Computed values

Within r2SCAN meta-GGA, Ni3Pt5Pd6Al2 (C2) (remark: doubtful) is found to have a magnetic moment of 0.28 μB per atom.
Within HSEsol, a (11-20)-oriented Y2ScN3 surface (P-3m1) (slab thickness = 5.0 Å) is found to have an electron affinity of 2.49 eV.
Sc3Rh2PdGa3 (P31m) was studied in MGGAC, where its density of states within about 0.4 eV of the Fermi level equals 0.643 states/eV per atom.
a (10-10)-oriented Y2Ni3Cu surface (P6_3/mmc) (slab thickness = 13.2 Å) was studied in N12, where its calculated band gap equals 0.00 eV.
Ge substituting for N in MnCN2 (R-3m) (1/16 substitution) was studied in DFT (PBEsol), where its net spin moment of the cell equals 0.937 μB and its largest spin moment on one atom equals 4.127 μB.
NbW2Ge2Si4 (I4mm) was studied in r2SCAN+SOC, where its density of states within about 0.2 eV of the Fermi level equals 0.219 states/eV per atom.
The (100) surface of CaIrSn3 (I4mm) (4.7 Å film) was studied in MVS, where its calculated band gap equals 0.00 eV.
Within MS-PBEl, the (100) surface of Rb2TiCl4Br2 (I4/mmm) (14.3 Å film) (remark: doubtful: it includes the strain energy of another functional's geometry) is found to have a surface energy of 0.06 J/m².
V2Cu5Ni (P-4m2) was studied in SevenNet-l3i5 (machine-learned potential), where its highest zone-centre vibration of the computed cell equals 282.9 cm⁻¹.
Within HSE06+D3, an atomically thin sheet of Sn2SSe3 (R-3m) (1L) is found to have a mean distance to the nearest neighbour of 2.645 Å, a height between the outermost atoms of 3.163 Å and a lattice constant a of 7.538 Å.
Within r2SCAN+rVV10, Ti substituting for Pt in moncheite (PtTe2) (dopant: Ti, 25%) (remark: doubtful: the average over energy may be far from the value at the Fermi level itself, and can even change the other way) is found to have a density of states within about 0.4 eV of the Fermi level of 0.337 states/eV per atom.
Pt2NiGa (P4/mmm) was studied in SG4, where its density of states within about 0.4 eV of the Fermi level equals 0.819 states/eV per atom.
SrRh2O6 (P-31m) was studied in PBEsol+DMFT, where its largest lasting moment of a d shell in the paramagnet equals 0.297 μB and its largest instantaneous moment of a d shell equals 1.503 μB.
Within vdW-DF3-opt1, Ta substituting for Ti in TiZn (P4/mmm) (1/16 substitution) is found to have a density of states within about 0.4 eV of the Fermi level of 0.991 states/eV per atom.
PbSn3Te4 (Cmmm) was studied in r2SCAN meta-GGA, where its bulk modulus equals 43 GPa.
Sc2Zn2Sn (C2/m) was studied in WC, where its density of states within about 0.4 eV of the Fermi level equals 0.737 states/eV per atom.